{"compound": "alpha-aluminum oxide", "space_group": "R-3c, No. 167", "system": "nearest-neighbor N_O–N_O pair, in its lowest form at each charge", "method": "r2SCAN meta-GGA", "remark": "the supercell may bias an open shell's anisotropy; not checked against measurements", "slope of the formation energy with tensile biaxial strain in the (001) plane (charge +1, Fermi level at the valence band top) [meV/%]": -92, "slope of the formation energy with tensile strain under uniaxial stress along [100] (charge +1, Fermi level at the valence band top, minimum over orientations) [meV/%]": -48, "slope of the formation energy with tensile strain under uniaxial stress along [100] (charge +1, Fermi level at the valence band top, maximum over orientations) [meV/%]": -12}
{"compound": "InGaZnO4", "space_group": "P2/m", "system": "W on In's site next to Zn on Ga's site, with its cations ordered, in its lowest form at each charge", "method": "HSE06 hybrid DFT", "remark": "the supercell may bias an open shell's anisotropy; not checked against measurements", "slope of the formation energy with tensile biaxial strain in the (001) plane (charge +1, Fermi level at the valence band top) [meV/%]": 87, "slope of the formation energy with tensile strain under uniaxial stress along [100] (charge +1, Fermi level at the valence band top) [meV/%]": 7}
{"compound": "bixbyite yttria", "system": "N_O defect, in its lowest form at each charge", "method": "HSE06 hybrid DFT", "remark": "the supercell may bias an open shell's anisotropy; not checked against measurements", "slope of the formation energy with tensile biaxial strain in the (001) plane (charge 0, minimum over orientations) [meV/%]": -34, "slope of the formation energy with tensile biaxial strain in the (001) plane (charge 0, maximum over orientations) [meV/%]": -17, "slope of the formation energy with tensile strain under uniaxial stress along [110] (charge 0, minimum over orientations) [meV/%]": -30, "slope of the formation energy with tensile strain under uniaxial stress along [110] (charge 0, maximum over orientations) [meV/%]": 4}
{"compound": "monoclinic hafnia", "space_group": "P21/c, No. 14", "system": "Cr_Hf defect, in its lowest form at each charge", "method": "HSE06 hybrid DFT", "remark": "the supercell may bias an open shell's anisotropy; not checked against measurements", "slope of the formation energy with tensile biaxial strain in the (001) plane (charge 0) [meV/%]": 180, "slope of the formation energy with tensile strain under uniaxial stress along [100] (charge 0) [meV/%]": 34}
{"compound": "magnesia", "system": "C_O defect, in its lowest form at each charge", "method": "HSE06 hybrid DFT", "remark": "the supercell may bias an open shell's anisotropy; not checked against measurements", "slope of the formation energy with tensile biaxial strain in the (001) plane (charge 0) [meV/%]": -97, "slope of the formation energy with tensile strain under uniaxial stress along [110] (charge 0, minimum over orientations) [meV/%]": -71, "slope of the formation energy with tensile strain under uniaxial stress along [110] (charge 0, maximum over orientations) [meV/%]": -21}
{"compound": "monoclinic zirconium dioxide", "system": "Si_Zr defect, in its lowest form at each charge", "method": "DD-r2SCAN", "remark": "the supercell may bias an open shell's anisotropy; not checked against measurements", "slope of the formation energy with tensile biaxial strain in the (001) plane (charge -1, Fermi level at the valence band top) [meV/%]": -28, "slope of the formation energy with tensile strain under uniaxial stress along [100] (charge -1, Fermi level at the valence band top) [meV/%]": -87}
{"compound": "hexagonal La2O3", "space_group": "P-3m1", "system": "Mn on La's site, in its lowest form at each charge", "method": "r2SCAN meta-GGA", "remark": "the supercell may bias an open shell's anisotropy; not checked against measurements", "slope of the formation energy with tensile biaxial strain in the (001) plane (charge +2, Fermi level at the valence band top) [meV/%]": 224, "slope of the formation energy with tensile strain under uniaxial stress along [100] (charge +2, Fermi level at the valence band top) [meV/%]": 43}
{"compound": "β-silicon nitride", "system": "C_i defect, in its lowest form at each charge", "method": "HSE06 hybrid DFT", "remark": "the supercell may bias an open shell's anisotropy; not checked against measurements", "slope of the formation energy with tensile biaxial strain in the (001) plane (charge 0) [meV/%]": -125, "slope of the formation energy with tensile strain under uniaxial stress along [100] (charge 0, minimum over orientations) [meV/%]": -88, "slope of the formation energy with tensile strain under uniaxial stress along [100] (charge 0, maximum over orientations) [meV/%]": 18}
{"compound": "bixbyite indium(III) oxide", "system": "Rh_In defect, in its lowest form at each charge", "method": "DD-r2SCAN", "remark": "the supercell may bias an open shell's anisotropy; not checked against measurements", "slope of the formation energy with tensile biaxial strain in the (001) plane (charge +2, Fermi level at the valence band top, minimum over orientations) [meV/%]": 16, "slope of the formation energy with tensile biaxial strain in the (001) plane (charge +2, Fermi level at the valence band top, maximum over orientations) [meV/%]": 65, "slope of the formation energy with tensile strain under uniaxial stress along [110] (charge +2, Fermi level at the valence band top, minimum over orientations) [meV/%]": -3, "slope of the formation energy with tensile strain under uniaxial stress along [110] (charge +2, Fermi level at the valence band top, maximum over orientations) [meV/%]": 47}
{"compound": "HfZrO4", "space_group": "Pc", "system": "W on Hf's site, an ordered alloy, in its lowest form at each charge", "method": "DD-r2SCAN", "remark": "the supercell may bias an open shell's anisotropy; not checked against measurements", "slope of the formation energy with tensile biaxial strain in the (001) plane (charge 0) [meV/%]": 47, "slope of the formation energy with tensile strain under uniaxial stress along [100] (charge 0) [meV/%]": 21}
{"compound": "rutile germania", "system": "Ni_Ge defect, in its lowest form at each charge", "method": "r2SCAN meta-GGA", "remark": "the supercell may bias an open shell's anisotropy; not checked against measurements", "slope of the formation energy with tensile biaxial strain in the (001) plane (charge -1, Fermi level at the valence band top) [meV/%]": -87, "slope of the formation energy with tensile strain under uniaxial stress along [100] (charge -1, Fermi level at the valence band top) [meV/%]": -23}
{"compound": "beta-gallium(III) oxide", "space_group": "C2/m, No. 12", "system": "Mo_Ga defect, in its lowest form at each charge", "method": "DD-r2SCAN", "remark": "the supercell may bias an open shell's anisotropy; not checked against measurements", "slope of the formation energy with tensile biaxial strain in the (001) plane (charge +1, Fermi level at the valence band top) [meV/%]": -79, "slope of the formation energy with tensile strain under uniaxial stress along [100] (charge +1, Fermi level at the valence band top) [meV/%]": -5}
{"compound": "rhombohedral LaAlO3", "space_group": "R-3c", "system": "Cu on Al's site, in its lowest form at each charge", "method": "HSE06 hybrid DFT", "remark": "rough, as the host's stress is far from linear; the supercell may bias an open shell's anisotropy; not checked against measurements", "slope of the formation energy with tensile biaxial strain in the (001) plane (charge -1, Fermi level at the valence band top) [meV/%]": -180, "slope of the formation energy with tensile strain under uniaxial stress along [100] (charge -1, Fermi level at the valence band top, minimum over orientations) [meV/%]": -52, "slope of the formation energy with tensile strain under uniaxial stress along [100] (charge -1, Fermi level at the valence band top, maximum over orientations) [meV/%]": -32}
{"compound": "alpha-quartz SiO2", "space_group": "P3221", "system": "Pb on Si's site, in its lowest form at each charge", "method": "DD-r2SCAN", "remark": "the supercell may bias an open shell's anisotropy; not checked against measurements", "slope of the formation energy with tensile biaxial strain in the (001) plane (charge -1, Fermi level at the valence band top) [meV/%]": -116, "slope of the formation energy with tensile strain under uniaxial stress along [100] (charge -1, Fermi level at the valence band top, minimum over orientations) [meV/%]": -79, "slope of the formation energy with tensile strain under uniaxial stress along [100] (charge -1, Fermi level at the valence band top, maximum over orientations) [meV/%]": 0}
{"compound": "rutile SnO2", "space_group": "P42/mnm", "system": "Ti on Sn's site, in its lowest form at each charge", "method": "HSE06 hybrid DFT", "remark": "the supercell may bias an open shell's anisotropy; not checked against measurements", "slope of the formation energy with tensile biaxial strain in the (001) plane (charge +1, Fermi level at the valence band top) [meV/%]": 42, "slope of the formation energy with tensile strain under uniaxial stress along [100] (charge +1, Fermi level at the valence band top) [meV/%]": 9}
{"compound": "Cu2O", "space_group": "Pn-3m", "system": "Mg on Cu's site, in its lowest form at each charge", "method": "r2SCAN meta-GGA", "remark": "the supercell may bias an open shell's anisotropy; not checked against measurements", "slope of the formation energy with tensile biaxial strain in the (001) plane (charge 0, minimum over orientations) [meV/%]": 6, "slope of the formation energy with tensile biaxial strain in the (001) plane (charge 0, maximum over orientations) [meV/%]": 55, "slope of the formation energy with tensile strain under uniaxial stress along [110] (charge 0, minimum over orientations) [meV/%]": -8, "slope of the formation energy with tensile strain under uniaxial stress along [110] (charge 0, maximum over orientations) [meV/%]": 15}